At the DD-PBE0 on HSE06 geometries level, Ag on Si's site in alpha-quartz SiO2 (P3221) (charge 0, spin 1/2, about C2 symmetry, nucleus: O with 1 Si at 1.61 Å and 1 Ag at 1.89 Å, 2.83 Å from the atom with the most spin, mean of 2 alike) (remark: HSE06, which gave the structure, may spread the hole too far) shows a ¹⁷O A_iso of -9.58 MHz, a ¹⁷O anisotropic HFCC A_aniso (A∥ = A_iso + 2A_aniso) of 11.6 MHz, a ¹⁷O NQCC of -7.63 MHz and a spin-up minus spin-down electron count in the atom's Voronoi cell of -0.056 electrons.

According to LAK on r²SCAN geometries, an O atom (bonded to 2 In and 1 Zn at 1.89 to 2.07 Å) in low-density a-InGaZnO₄ model with ρ = 4.75 g·cm⁻³ (quenched sample no. 7, free of defects) (remark: such values missed their lab check; a learned potential made the glass) has a ¹⁷O quadrupole coupling constant (C_Q) of 4.70 MHz.